{"formula": "NaNbTe2", "sg": "R3m", "case": "(10-14) surface", "xc": "r2SCAN+rVV10", "remark": "may be polar", "surface energy σ [J/m^2]": 0.65}
{"formula": "cobalt aluminum phosphide (Co12Al11P)", "sg": "C2/m", "xc": "r²SCAN", "largest local moment [Bohr magnetons]": 0.73, "magnetization [T]": 0.00, "Fermi-level spin polarization magnitude [%]": 0.00, "magnetic energy difference ΔE = E_other − EFM (lowest-energy other order) [meV per magnetic atom]": -22}